We ran WC on spinel Ni<sub>3</sub>S<sub>4</sub> (-2.4% biaxial strain in the (001) plane) and found that its N(E) within ~0.4 eV of E<sub>F</sub> is 0.560 states/eV per atom.
When W3MoSi8 (space group C2/m) (-1.5% biaxial strain in the (010) plane) is calculated with PBEsol, the N(E) within ~0.4 eV of E<sub>F</sub> is 0.111 states/eV per atom, the energy difference ΔE with respect to the unstrained lattice is 11.87 meV per atom and the average in-plane stress (tensile positive) is -9.725 GPa.